formula & symmetry & system & method & remark & surface energy [J/m2] \\
\hline
Fe3CoNi & R3m & (11-20) surface, 6.1 Å film & r2SCAN meta-GGA & not the ground state; doubtful: it includes the strain energy of another functional's geometry & 2.23 \\
Ag$_2$AuS$_2$(101) surface & I4/mmm & 3.6 Å thick & SCAN+rVV10 & doubtful: it includes the strain energy of another functional's geometry & 0.53 \\
PbZnYb(10-10) surface & P6$_3$mc & 12.2 Å thick & GAM & doubtful: it includes the strain energy of another functional's geometry & 0.63 \\
AlRu$_2$Ta$_3$(110) surface & P4/mmm & 8.4 Å thick & r2SCAN meta-GGA & - & 2.25 \\
MgCu2In2S5 & Cm & (010) surface, 7.9 Å film & DFT (PBEsol) & - & 0.53 \\
Ga$_3$Ni$_2$Ca$_3$(010) surface & C2/m & 4.1 Å thick & HSE06 hybrid DFT & doubtful: it includes the strain energy of another functional's geometry & 0.86 \\
VCoO$_4$(001) surface & C2/m & 11.8 Å thick & DFT (PBEsol) & - & 0.89 \\
CaCu2Ge & P63/mmc & (10-10) surface, 7.1 Å film & r2SCAN+SOC & doubtful: it includes the strain energy of another functional's geometry & 1.25 \\